MoOBr4* on Mo(321); detailed balance with unit sticking on r2SCAN+rVV10//rev-vdW-DF2 (remark: the same calculation in rev-vdW-DF2 missed its lab check on binding energies; some starts fell apart, so it may be short-lived); log₁₀ of the desorption rate coefficient in s⁻¹ at 200 °C: -60.0; log₁₀ of the desorption rate coefficient in s⁻¹ at 300 °C: -46.5; log₁₀ of the desorption rate coefficient in s⁻¹ at 400 °C: -37.1